{"compound": "monoclinic potassium fluoroselenite (KSeO₂F)", "space_group": "No. 11", "system": "-0.8% uniaxial strain along [100]", "method": "OFR2", "mean atomic volume [Å³ per atom]": 18}
{"compound": "monoclinic ZrTiSe₂Te₂", "space_group": "No. 10", "method": "HSE06+D3(BJ)", "calculated VBM–CBM gap [eV]": 0.0}
{"compound": "tetragonal SrHfNiAs₂", "space_group": "No. 119", "method": "vdW-DF2", "mean atomic volume [Å³ per atom]": 24}
{"compound": "Al4NAs2P", "space_group": "I-4", "method": "r²SCAN", "remark": "doubtful", "harmonic average of the effective mass of holes over crystal directions [m₀]": 1.207}
{"compound": "tetragonal Rb₂AsBr₅", "space_group": "No. 107", "method": "r²SCAN", "mean atomic volume [Å³ per atom]": 37}
{"compound": "tetragonal ZrTiPd", "space_group": "No. 129", "method": "optPBE-vdW", "DOS within ~0.2 eV of E_F [states/eV per atom]": 0.889, "Hill shear modulus [GPa]": 46.80, "Young's modulus (Voigt–Reuss–Hill average) [GPa]": 125.3, "c11 [GPa]": 191.1, "c12 [GPa]": 84.30, "c13 [GPa]": 115.4}
{"compound": "BeZn3Te4", "space_group": "I-42m", "system": "+2% biaxial strain in the (001) plane, other dimensions held", "method": "DSH", "calculated min. direct gap [eV]": 2.845}
{"compound": "orthorhombic Sr₃SSe₂", "space_group": "No. 71", "method": "PBEsol", "S-wave velocity of the polycrystalline material [km s⁻¹]": 2.657, "Θ_D (elastic) [K]": 286.4}